Relaxed structures from a DFT study of these cases:
- La on Si's site with added H near the interface of nitrided SiO2 on the polar faces of 4H-SiC
- La on Si's site near the interface of nitrided SiO2 on the polar faces of 4H-SiC

They can include metastable forms and reference structures, such as a clean host or a free molecule. Learned potentials proposed many of the starting structures, and made any amorphous part.

A periodic cell (C83H3LaN13O62Si121, charge +3), relaxed in r2SCAN:
283
Lattice="11.0972 0 0 -0.4268 11.089 0 -0.4669 -0.38 26.8402" pbc="T T T"
C 7.971 0.721 0.542
C 2.006 2.075 0.725
C 6.317 6.533 0.746
C 3.261 7.292 0.672
C 0.198 7.957 0.662
C 10.112 2.959 0.796
N 4.984 1.399 0.927
C 1.196 5.069 0.868
N 8.359 8.808 0.886
N 5.383 9.591 0.869
N 10.527 10.993 0.905
N 7.074 3.63 0.97
N 4.169 4.298 0.982
N 9.229 5.845 1.001
N 2.431 10.274 0.95
Si 7.085 10.035 1.237
Si 9.71 1.16 1.301
Si 6.661 1.924 1.335
Si 5.008 7.879 1.265
Si 1.976 8.58 1.319
Si 10.031 9.313 1.277
Si 1.558 0.348 1.361
Si 3.733 2.604 1.36
Si 0.743 3.345 1.425
Si 8.757 4.156 1.415
Si 5.818 4.793 1.429
Si 2.922 5.524 1.424
Si 8.03 7.098 1.389
Si 4.119 10.784 1.356
Si -0.177 6.262 1.45
C 9.666 1.159 3.218
C 6.684 1.883 3.239
C 4.969 7.794 3.189
C 1.973 8.518 3.226
C 10.111 9.259 3.207
C 7.108 10.052 3.177
C 1.558 0.401 3.261
C 3.687 2.61 3.272
C 0.724 3.353 3.304
C 8.81 4.113 3.292
C 5.83 4.848 3.304
C 2.86 5.581 3.299
C -0.14 6.307 3.309
C 7.956 7.079 3.268
C 4.119 10.76 3.256
Si 6.678 8.323 3.839
Si 8.815 10.512 3.824
Si 6.257 0.167 3.862
Si 3.261 0.893 3.898
Si 0.282 1.626 3.887
Si 8.38 2.382 3.869
Si 5.396 3.111 3.897
Si 2.43 3.848 3.915
Si 10.524 4.582 3.911
Si 7.532 5.351 3.903
Si 4.56 6.085 3.895
Si 1.57 6.806 3.893
Si 9.668 7.557 3.88
Si 3.693 9.031 3.85
Si 0.704 9.768 3.868
C 8.815 10.509 5.74
C 6.26 0.169 5.773
C 3.262 0.897 5.82
C 0.282 1.633 5.807
C 8.378 2.389 5.769
C 5.39 3.117 5.806
C 2.42 3.857 5.816
C 10.523 4.596 5.805
C 7.527 5.352 5.791
C 4.555 6.09 5.795
C 1.565 6.814 5.793
C 9.662 7.557 5.771
C 6.673 8.311 5.758
C 3.693 9.032 5.768
C 0.71 9.772 5.792
Si 1.562 0.404 6.434
Si 9.649 1.15 6.354
Si 6.677 1.892 6.4
Si 3.687 2.623 6.435
Si 0.709 3.368 6.406
Si 8.801 4.119 6.381
Si 5.826 4.85 6.407
Si 2.854 5.588 6.405
Si -0.153 6.335 6.385
Si 7.952 7.075 6.388
Si 4.977 7.812 6.399
Si 1.992 8.535 6.394
Si 10.089 9.275 6.366
Si 7.109 10.026 6.38
Si 4.134 10.755 6.391
C 9.631 1.167 8.236
C 6.67 1.904 8.304
C 0.691 3.389 8.324
C 8.791 4.136 8.267
C 5.823 4.848 8.309
C 2.858 5.585 8.306
C -0.159 6.355 8.279
C 7.954 7.071 8.293
C 4.982 7.809 8.305
C 1.996 8.526 8.3
C 10.086 9.267 8.257
C 7.115 10.026 8.289
C 4.155 10.76 8.297
C 1.553 0.402 8.439
C 3.676 2.623 8.362
Si 10.037 2.89 8.832
Si 10.854 -0.095 8.853
Si 7.938 0.665 8.911
Si 4.98 1.392 8.947
Si 7.108 3.629 8.928
Si 1.133 5.163 8.873
Si 9.241 5.847 8.908
Si 6.253 6.571 8.925
Si 3.288 7.302 8.931
Si 0.278 8.069 8.914
Si 8.384 8.79 8.905
Si 5.426 9.518 8.943
Si 2.487 10.215 8.925
Si 1.965 2.177 8.99
Si 4.133 4.353 8.954
C 10.021 2.897 10.711
C 10.076 10.929 10.655
C 7.898 0.679 10.816
C 7.137 3.638 10.848
C 1.125 5.245 10.774
C 9.264 5.856 10.831
C 6.271 6.561 10.828
C 3.316 7.244 10.841
C 0.292 8.12 10.85
C 8.368 8.758 10.811
C 2.758 10 10.777
C 4.999 1.377 10.856
C 4.184 4.361 10.863
C 5.484 9.483 10.86
C 2.076 2.403 10.956
Si 0.557 3.571 11.089
Si 9.572 1.205 11.404
Si 7.954 7.062 11.423
Si 6.69 1.921 11.469
Si 3.828 2.655 11.522
Si 8.841 4.145 11.463
Si 5.871 4.864 11.474
Si 2.872 5.553 11.459
Si -0.159 6.384 11.494
Si 5.009 7.765 11.494
Si 2.055 8.429 11.497
Si 10.01 9.248 11.456
Si 7.143 10.024 11.461
Si 4.261 10.724 11.518
La 1.445 0.16 11.57
C 1.36 2.715 12.373
C 9.79 1.207 13.281
C 6.768 1.915 13.34
C 7.998 7.102 13.285
C 3.83 2.592 13.449
C 8.941 4.129 13.427
C 5.911 4.849 13.377
C 2.833 5.497 13.354
C -0.133 6.333 13.447
C 4.982 7.728 13.42
C 2.002 8.506 13.388
C 10.169 9.377 13.378
C 7.162 10.041 13.354
C 4.187 10.729 13.427
Si 2.336 3.695 13.671
Si 0.45 1.764 13.819
Si 7.613 5.388 13.901
Si 9.656 7.665 13.947
Si 8.858 10.594 13.948
Si 6.334 0.193 14.001
Si 8.486 2.396 13.955
Si 1.598 6.73 14.044
Si 6.706 8.299 13.981
Si 3.725 8.99 13.969
C 1.659 0.402 14.092
Si 5.529 3.147 14.055
Si 4.561 5.959 14.053
Si 3.423 0.894 14.221
Si 10.528 4.715 14.31
Si 0.762 9.715 14.251
C 0.747 3.411 14.735
O 7.812 5.508 15.523
H 6.705 8.292 15.46
O 8.557 2.214 15.586
O 3.496 8.896 15.588
O 8.707 10.772 15.586
N 6.466 0.444 15.732
O 4.527 5.643 15.68
N 9.413 7.812 15.652
O 3.849 1.012 15.794
N 5.548 3.145 15.799
H 0.828 3.308 15.821
N 1.683 6.674 15.815
N 0.744 9.236 15.925
O 10.363 5.338 16.138
Si 8.084 0.776 16.241
Si 2.183 8.3 16.326
Si 5.274 1.52 16.399
Si 8.912 6.335 16.353
Si 5.035 4.502 16.761
Si 10.446 8.663 16.764
Si 0.639 6.093 17.065
O -0.134 7.386 17.64
O 6.106 5.212 17.741
O 8.067 0.879 17.812
O 3.922 3.881 17.803
O 8.365 6.548 17.808
O 2.598 8.156 17.838
O 9.795 9.543 17.927
O 5.148 1.595 18.006
O 1.046 5.447 18.505
Si 6.935 6.318 18.567
O 6.132 7.719 18.638
O 0.345 0.542 18.812
Si 4.066 2.565 18.779
O 2.64 1.816 18.882
Si 7.678 0.374 19.306
O 2.1 10.253 19.293
O 6.068 10.343 19.289
Si 10.053 10.402 19.282
Si 2.516 8.698 19.354
Si 1.809 0.607 19.526
Si 5.614 8.828 19.715
O 9.046 -0.279 19.826
O 4.018 8.661 19.929
O 7.425 5.783 19.989
Si 0.661 6.227 19.987
O 1.439 7.672 20.018
O 10.132 6.133 20.103
O 7.433 1.708 20.166
O 4.59 2.865 20.259
O -0.332 9.738 20.605
Si 8.802 5.475 20.796
O 8.929 3.855 20.893
O 1.535 0.76 21.126
O 6.292 8.452 21.119
Si 7.918 2.68 21.383
O 1.19 5.542 21.363
Si 5.116 2.617 21.77
Si 0.262 10.642 21.847
O 6.547 3.363 21.927
O 5.401 1.06 22.137
O 8.589 6.122 22.245
O 7.64 10.408 22.191
O 8.652 1.822 22.541
Si 6.629 9.198 22.501
O 10.574 0.087 22.747
O 3.984 3.114 22.789
O 1.28 9.87 22.837
Si 9.015 0.319 23.023
Si 1.291 5.742 22.974
O 5.306 9.793 23.204
O 2.339 6.897 23.413
Si 5.279 0.216 23.517
Si 7.728 6.598 23.508
O 7.321 8.144 23.464
O 1.823 4.354 23.576
O 6.401 5.683 23.676
O -0.098 6.12 23.706
O 3.731 0.195 23.913
Si 3.181 3.652 24.068
Si 2.041 10.338 24.196
O 8.678 0.014 24.598
O 6.165 0.841 24.745
O 4.572 7.302 24.688
O 4.194 4.672 24.813
Si 5.291 5.852 24.826
O 8.64 6.539 24.824
Si 2.974 7.499 24.767
O 2.549 9.024 24.968
O 2.649 2.523 25.097
Si 10.134 6.051 25.071
O 1.503 0.119 25.151
O -0.063 2.153 25.209
O 8.259 2.38 25.347
Si 7.613 0.867 25.493
O 9.993 4.476 25.462
Si 1.412 1.648 25.682
Si 9.728 2.918 25.807
O 2.516 6.672 26.115
O -0.278 7.159 26.104
O 6.126 5.881 26.209
H 0.779 4.684 26.618

A periodic cell (C83H3LaN13O62Si121, charge +3), relaxed in HSE06:
283
Lattice="11.0972 0 0 -0.4268 11.089 0 -0.4669 -0.38 26.8402" pbc="T T T"
C 7.976 0.72 0.561
C 2.013 2.076 0.743
C 3.27 7.303 0.695
C 0.19 7.961 0.68
C 10.116 2.958 0.821
C 6.319 6.537 0.759
C 1.198 5.073 0.892
N 8.357 8.809 0.91
N 5.385 9.59 0.897
N 10.53 10.992 0.929
N 4.987 1.399 0.955
N 7.078 3.63 0.996
N 4.174 4.3 1.009
N 9.231 5.844 1.028
N 2.432 10.271 0.976
Si 9.715 1.156 1.321
Si 5.006 7.874 1.285
Si 1.973 8.569 1.331
Si 10.032 9.307 1.296
Si 7.086 10.032 1.26
Si 1.56 0.345 1.377
Si 6.665 1.924 1.354
Si 3.739 2.606 1.382
Si 0.748 3.347 1.443
Si 8.759 4.158 1.435
Si 5.823 4.798 1.447
Si 2.928 5.534 1.44
Si 8.028 7.097 1.403
Si 4.119 10.782 1.379
Si -0.178 6.267 1.468
C 9.667 1.16 3.237
C 4.971 7.796 3.21
C 1.972 8.521 3.245
C 10.11 9.262 3.224
C 7.109 10.055 3.196
C 1.558 0.403 3.279
C 6.686 1.884 3.257
C 3.688 2.612 3.291
C 0.726 3.354 3.323
C 8.812 4.115 3.311
C 5.832 4.85 3.322
C 2.861 5.585 3.318
C -0.139 6.309 3.329
C 7.956 7.081 3.285
C 4.119 10.761 3.277
Si 6.677 8.324 3.85
Si 8.817 10.511 3.836
Si 6.258 0.168 3.874
Si 3.262 0.893 3.91
Si 0.283 1.627 3.899
Si 8.381 2.383 3.881
Si 5.399 3.113 3.907
Si 2.432 3.852 3.926
Si 10.526 4.585 3.921
Si 7.533 5.354 3.913
Si 4.562 6.088 3.907
Si 1.57 6.809 3.904
Si 9.667 7.559 3.89
Si 3.691 9.029 3.86
Si 0.705 9.767 3.878
C 6.26 0.172 5.785
C 3.261 0.899 5.835
C 0.282 1.635 5.821
C 8.377 2.392 5.779
C 5.391 3.12 5.815
C 2.42 3.86 5.828
C 10.524 4.598 5.817
C 7.527 5.355 5.801
C 4.556 6.092 5.807
C 1.566 6.817 5.806
C 9.662 7.559 5.781
C 6.674 8.313 5.769
C 3.693 9.033 5.779
C 0.709 9.774 5.805
C 8.814 10.512 5.751
Si 1.561 0.405 6.437
Si 9.647 1.152 6.355
Si 6.677 1.895 6.403
Si 3.688 2.626 6.439
Si 0.709 3.372 6.41
Si 8.8 4.122 6.383
Si 5.826 4.852 6.41
Si 2.855 5.591 6.408
Si -0.153 6.338 6.388
Si 7.952 7.078 6.391
Si 4.978 7.815 6.402
Si 1.993 8.538 6.397
Si 10.088 9.277 6.367
Si 7.108 10.028 6.383
Si 4.135 10.756 6.394
C 9.626 1.171 8.238
C 6.67 1.908 8.306
C 0.689 3.393 8.332
C 8.79 4.14 8.27
C 5.823 4.85 8.311
C 2.858 5.587 8.309
C -0.16 6.359 8.283
C 7.953 7.073 8.296
C 4.982 7.811 8.308
C 1.996 8.53 8.308
C 10.084 9.268 8.261
C 7.113 10.028 8.292
C 4.156 10.762 8.302
C 3.676 2.625 8.365
C 1.549 0.404 8.46
Si 10.844 -0.092 8.839
Si 10.033 2.894 8.828
Si 7.934 0.668 8.907
Si 4.982 1.396 8.945
Si 7.108 3.632 8.927
Si 1.134 5.168 8.87
Si 9.241 5.85 8.906
Si 6.252 6.572 8.923
Si 3.289 7.304 8.929
Si 0.277 8.072 8.913
Si 8.381 8.792 8.9
Si 5.426 9.519 8.941
Si 2.49 10.218 8.915
Si 1.968 2.186 8.99
Si 4.134 4.356 8.951
C 10.016 2.899 10.706
C 10.048 10.931 10.656
C 7.893 0.679 10.81
C 7.138 3.642 10.844
C 1.125 5.246 10.771
C 9.265 5.859 10.827
C 6.269 6.563 10.824
C 3.315 7.251 10.836
C 0.291 8.13 10.848
C 8.364 8.762 10.805
C 2.763 10.013 10.794
C 5.006 1.379 10.85
C 4.185 4.365 10.858
C 5.479 9.482 10.855
C 2.09 2.385 10.954
Si 0.552 3.572 11.072
Si 9.555 1.219 11.406
Si 7.952 7.063 11.414
La 1.424 0.138 11.485
Si 6.691 1.927 11.461
Si 3.838 2.657 11.512
Si 8.84 4.15 11.46
Si 5.871 4.866 11.469
Si 2.872 5.554 11.452
Si -0.16 6.386 11.491
Si 5.008 7.765 11.491
Si 2.051 8.422 11.502
Si 9.999 9.239 11.461
Si 7.139 10.026 11.454
Si 4.277 10.735 11.522
C 1.372 2.694 12.33
C 9.786 1.208 13.27
C 6.768 1.917 13.33
C 2.83 5.491 13.343
C 7.999 7.103 13.272
C 7.16 10.041 13.342
C 3.832 2.594 13.429
C 8.942 4.13 13.415
C 5.912 4.849 13.369
C -0.134 6.333 13.437
C 4.981 7.723 13.412
C 2.004 8.497 13.379
C 10.165 9.377 13.366
C 4.196 10.726 13.417
Si 2.332 3.685 13.643
Si 0.455 1.755 13.773
Si 8.483 2.398 13.946
Si 7.616 5.39 13.889
Si 9.656 7.663 13.936
Si 8.852 10.596 13.936
Si 6.336 0.196 13.991
C 1.671 0.39 14.009
Si 5.526 3.147 14.046
Si 4.559 5.952 14.045
Si 1.597 6.725 14.037
Si 6.707 8.299 13.967
Si 3.726 8.987 13.957
Si 3.425 0.893 14.183
Si 0.766 9.711 14.217
Si 10.529 4.714 14.301
C 0.747 3.396 14.7
H 6.707 8.295 15.445
O 7.829 5.511 15.505
O 8.551 2.216 15.573
N 9.409 7.817 15.635
O 3.491 8.896 15.572
O 8.693 10.778 15.568
N 6.458 0.451 15.715
O 4.52 5.63 15.667
O 3.838 1.012 15.758
N 5.536 3.142 15.786
H 0.83 3.288 15.784
N 1.684 6.675 15.802
N 0.739 9.239 15.889
O 10.373 5.337 16.111
Si 8.073 0.781 16.226
Si 8.924 6.337 16.339
Si 2.171 8.307 16.301
Si 5.256 1.518 16.378
Si 10.45 8.666 16.74
Si 5.033 4.498 16.754
Si 0.642 6.096 17.053
O -0.148 7.381 17.61
O 6.108 5.216 17.718
O 8.056 0.88 17.794
O 3.932 3.879 17.807
O 8.366 6.543 17.787
O 2.563 8.185 17.815
O 9.833 9.552 17.911
O 5.124 1.584 17.981
O 1.043 5.455 18.493
Si 6.941 6.312 18.555
O 6.141 7.711 18.636
O 0.34 0.554 18.813
Si 4.06 2.556 18.774
O 2.63 1.819 18.873
Si 7.675 0.359 19.283
Si 2.503 8.706 19.338
O 2.092 10.261 19.304
O 6.063 10.333 19.257
Si 10.06 10.405 19.274
Si 1.801 0.615 19.528
Si 5.608 8.825 19.698
O 8.61 10.779 19.788
O 4.011 8.654 19.888
O 7.436 5.77 19.969
Si 0.658 6.228 19.984
O 1.43 7.675 19.994
O 10.132 6.114 20.095
O 7.438 1.683 20.154
O 4.585 2.829 20.256
O -0.331 9.762 20.606
Si 8.803 5.45 20.784
O 8.927 3.831 20.863
O 1.529 0.779 21.123
O 6.265 8.474 21.112
Si 7.916 2.663 21.365
O 1.185 5.567 21.367
Si 5.117 2.605 21.77
O 6.546 3.354 21.896
Si 0.261 10.664 21.851
O 5.415 1.058 22.159
O 8.584 6.075 22.239
O 7.67 10.389 22.185
O 8.638 1.813 22.532
Si 6.642 9.194 22.495
O 10.575 0.106 22.749
O 3.994 3.109 22.789
O 1.281 9.901 22.84
Si 9.014 0.318 23.025
Si 1.289 5.742 22.983
O 5.345 9.802 23.227
O 2.328 6.895 23.434
O 7.338 8.118 23.424
Si 5.296 0.215 23.539
O 1.836 4.346 23.545
Si 7.733 6.572 23.501
O 6.403 5.673 23.694
O -0.094 6.098 23.73
O 3.749 0.183 23.924
Si 3.186 3.653 24.062
Si 2.047 10.343 24.203
O 8.67 0.014 24.595
O 4.568 7.301 24.672
O 6.171 0.844 24.769
O 4.191 4.674 24.807
Si 5.286 5.856 24.835
O 8.645 6.529 24.814
Si 2.972 7.496 24.783
O 2.541 9.022 24.963
O 2.648 2.535 25.1
Si 10.134 6.05 25.094
O 1.521 0.132 25.163
O -0.054 2.161 25.238
O 8.275 2.371 25.369
Si 7.621 0.865 25.509
O 9.99 4.477 25.496
Si 1.423 1.656 25.698
Si 9.736 2.919 25.834
O 2.534 6.69 26.138
O -0.296 7.145 26.134
O 6.099 5.889 26.227
H 0.775 4.69 26.643

A periodic cell (C83H3LaN13O62Si121, charge +2, net moment 1 μB), relaxed in HSE06:
283
Lattice="11.0972 0 0 -0.4268 11.089 0 -0.4669 -0.38 26.8402" pbc="T T T"
C 7.982 0.717 0.557
C 2.018 2.075 0.74
C 3.276 7.301 0.69
C 0.196 7.959 0.676
C 10.12 2.956 0.819
C 6.324 6.536 0.757
N 4.994 1.397 0.947
C 1.204 5.072 0.886
N 8.363 8.806 0.903
N 5.392 9.587 0.89
N 10.535 10.99 0.922
N 7.084 3.629 0.99
N 4.181 4.299 1
N 9.236 5.842 1.022
N 2.438 10.269 0.967
Si 9.721 1.153 1.323
Si 5.012 7.872 1.287
Si 1.98 8.567 1.329
Si 10.036 9.305 1.297
Si 7.093 10.028 1.261
Si 1.566 0.342 1.377
Si 6.671 1.923 1.355
Si 3.747 2.606 1.381
Si 0.754 3.347 1.443
Si 8.764 4.156 1.438
Si 5.829 4.796 1.447
Si 2.934 5.532 1.437
Si 8.034 7.096 1.405
Si 4.127 10.779 1.377
Si -0.173 6.265 1.468
C 9.673 1.158 3.232
C 4.979 7.794 3.206
C 1.978 8.517 3.236
C 10.115 9.26 3.218
C 7.117 10.052 3.191
C 1.565 0.401 3.272
C 6.694 1.883 3.253
C 3.697 2.611 3.283
C 0.732 3.353 3.316
C 8.817 4.112 3.31
C 5.839 4.848 3.319
C 2.869 5.582 3.31
C -0.135 6.308 3.323
C 7.962 7.079 3.282
C 4.128 10.758 3.268
Si 8.825 10.509 3.841
Si 6.268 0.166 3.873
Si 3.27 0.892 3.905
Si 0.289 1.625 3.899
Si 8.39 2.379 3.887
Si 5.406 3.11 3.909
Si 2.439 3.849 3.924
Si 10.532 4.583 3.923
Si 7.54 5.353 3.917
Si 4.568 6.086 3.907
Si 1.575 6.805 3.899
Si 9.674 7.559 3.894
Si 6.685 8.323 3.852
Si 3.697 9.027 3.857
Si 0.71 9.764 3.876
C 6.272 0.17 5.775
C 3.272 0.898 5.814
C 0.289 1.633 5.809
C 8.388 2.386 5.782
C 5.4 3.117 5.814
C 2.427 3.856 5.821
C 10.529 4.596 5.811
C 7.534 5.354 5.802
C 4.562 6.09 5.803
C 1.57 6.808 5.792
C 9.669 7.561 5.781
C 6.681 8.313 5.767
C 3.7 9.03 5.768
C 0.716 9.771 5.79
C 8.824 10.51 5.751
Si 1.571 0.403 6.432
Si 9.663 1.146 6.375
Si 6.687 1.891 6.408
Si 3.694 2.62 6.438
Si 0.714 3.366 6.412
Si 8.808 4.118 6.388
Si 5.832 4.85 6.414
Si 2.858 5.587 6.407
Si -0.149 6.335 6.389
Si 7.961 7.08 6.398
Si 4.983 7.814 6.4
Si 1.994 8.529 6.384
Si 10.099 9.28 6.383
Si 7.12 10.028 6.388
Si 4.146 10.757 6.382
C 9.655 1.158 8.252
C 6.68 1.901 8.31
C 0.695 3.387 8.321
C 8.796 4.137 8.27
C 5.827 4.851 8.312
C 2.86 5.584 8.304
C -0.157 6.355 8.278
C 7.961 7.08 8.3
C 4.985 7.811 8.304
C 1.995 8.517 8.276
C 10.099 9.281 8.269
C 7.124 10.029 8.294
C 4.164 10.76 8.277
C 1.574 0.403 8.391
C 3.68 2.623 8.36
Si 10.042 2.887 8.837
Si 10.902 -0.088 8.905
Si 7.961 0.666 8.919
Si 4.983 1.39 8.936
Si 7.112 3.63 8.928
Si 4.134 4.352 8.949
Si 1.134 5.16 8.871
Si 9.243 5.849 8.909
Si 6.259 6.576 8.925
Si 3.287 7.304 8.921
Si 0.278 8.071 8.912
Si 8.401 8.803 8.916
Si 5.43 9.523 8.928
Si 2.482 10.216 8.857
Si 1.965 2.161 8.987
C 10.708 -0.114 10.71
C 10.02 2.909 10.709
C 2.792 9.924 10.683
C 7.932 0.687 10.82
C 4.99 1.381 10.848
C 7.131 3.642 10.843
C 1.118 5.256 10.77
C 9.254 5.86 10.827
C 6.271 6.572 10.825
C 3.311 7.251 10.833
C 0.279 8.109 10.844
C 8.388 8.781 10.821
C 2.059 2.423 10.919
C 4.182 4.372 10.857
C 5.472 9.49 10.85
Si 0.564 3.574 11.069
Si 9.645 1.182 11.385
Si 2.862 5.558 11.446
Si 7.959 7.085 11.414
Si 10.051 9.319 11.438
Si 6.701 1.918 11.454
Si 3.811 2.671 11.505
Si 8.839 4.145 11.451
Si 5.869 4.871 11.464
Si -0.172 6.389 11.483
Si 5.001 7.767 11.486
Si 2.017 8.402 11.484
Si 7.152 10.038 11.451
Si 4.269 10.737 11.508
La 1.672 0.216 11.739
C 1.337 2.711 12.368
C 9.773 1.218 13.279
C 6.747 1.921 13.325
C 2.816 5.51 13.34
C 7.983 7.11 13.277
C 7.137 10.052 13.343
C 3.797 2.592 13.442
C 8.924 4.135 13.412
C 5.894 4.853 13.366
C -0.154 6.343 13.435
C 4.964 7.734 13.409
C 1.972 8.528 13.379
C 10.153 9.385 13.387
C 4.137 10.741 13.417
Si 2.304 3.707 13.643
Si 0.422 1.773 13.83
Si 8.471 2.398 13.934
Si 7.6 5.394 13.883
Si 9.64 7.678 13.936
Si 8.843 10.607 13.935
Si 6.307 0.205 13.982
Si 5.505 3.148 14.036
Si 4.543 5.962 14.037
Si 1.574 6.738 14.031
Si 6.691 8.309 13.964
Si 3.696 8.989 13.954
C 1.59 0.419 14.192
Si 3.366 0.907 14.262
Si 10.512 4.722 14.284
Si 0.717 9.743 14.293
C 0.726 3.433 14.713
H 6.688 8.302 15.442
O 7.801 5.507 15.505
O 8.53 2.221 15.568
N 9.396 7.806 15.648
O 3.468 8.882 15.572
O 8.675 10.774 15.574
N 6.443 0.454 15.711
O 4.509 5.64 15.665
O 3.839 1.02 15.813
N 5.528 3.152 15.782
H 0.814 3.335 15.798
N 1.665 6.653 15.803
N 0.727 9.201 15.942
O 10.345 5.332 16.127
Si 8.062 0.784 16.213
Si 8.902 6.326 16.335
Si 2.161 8.276 16.311
Si 5.268 1.533 16.386
Si 5.017 4.503 16.744
Si 10.433 8.636 16.765
Si 0.615 6.075 17.048
O -0.161 7.355 17.64
O 6.083 5.214 17.73
O 8.043 0.883 17.785
O 3.916 3.878 17.8
O 8.348 6.529 17.79
O 2.59 8.137 17.821
O 9.802 9.523 17.934
O 5.154 1.608 17.995
O 1.03 5.433 18.492
Si 6.926 6.308 18.553
O 6.13 7.71 18.639
O 0.338 0.537 18.801
Si 4.059 2.558 18.766
O 2.641 1.795 18.855
Si 7.666 0.366 19.272
Si 2.505 8.683 19.33
O 2.081 10.236 19.28
O 6.061 10.332 19.26
Si 10.049 10.4 19.272
Si 1.804 0.595 19.504
Si 5.603 8.825 19.7
O 9.035 -0.281 19.791
O 4.007 8.657 19.903
O 7.421 5.773 19.974
Si 0.65 6.215 19.972
O 1.427 7.661 19.995
O 7.418 1.687 20.148
O 10.123 6.109 20.097
O 4.562 2.837 20.257
O -0.344 9.76 20.61
Si 8.792 5.449 20.78
O 8.914 3.83 20.858
O 1.539 0.767 21.102
O 6.268 8.473 21.111
Si 7.901 2.663 21.358
O 1.174 5.556 21.362
Si 5.105 2.607 21.764
Si 0.26 10.668 21.841
O 6.534 3.358 21.891
O 5.408 1.06 22.155
O 8.579 6.069 22.239
O 7.684 10.379 22.183
O 8.621 1.812 22.525
Si 6.648 9.193 22.493
O 10.579 0.13 22.738
O 3.986 3.108 22.788
O 1.276 9.905 22.836
Si 9.015 0.322 23.02
Si 1.281 5.739 22.975
O 5.352 9.807 23.221
O 2.32 6.892 23.426
O 7.335 8.113 23.425
Si 5.298 0.218 23.536
O 1.829 4.346 23.545
Si 7.731 6.568 23.502
O 6.401 5.668 23.692
O -0.101 6.097 23.725
O 3.751 0.18 23.92
Si 3.18 3.654 24.061
Si 2.046 10.344 24.199
O 8.673 0.015 24.588
O 4.565 7.299 24.649
O 6.176 0.846 24.763
O 4.188 4.675 24.801
Si 5.283 5.857 24.831
O 8.643 6.526 24.813
Si 2.97 7.493 24.775
O 2.539 9.02 24.951
O 2.647 2.533 25.095
Si 10.134 6.048 25.094
O 1.521 0.132 25.156
O -0.052 2.16 25.235
O 8.28 2.369 25.363
Si 7.626 0.863 25.51
O 9.992 4.474 25.488
Si 1.423 1.655 25.701
Si 9.739 2.917 25.836
O 2.543 6.689 26.131
O -0.293 7.145 26.127
O 6.094 5.896 26.221
H 0.78 4.689 26.637
